* LaO(OH) in Pnma: r²SCAN+rVV10 calculated minimum vertical gap between the valence and conduction bands 4.22 eV
* LuBN2 in R-3m, #166: HSE06 calculated minimum vertical gap between the valence and conduction bands 4.65 eV
* NaZn3AlS5 in Pmn21, #31: HSE06 calculated minimum vertical gap between the valence and conduction bands 3.13 eV
* ArHgAs4O6 in P6/mmm, #191: HSE06 calculated minimum vertical gap between the valence and conduction bands 2.49 eV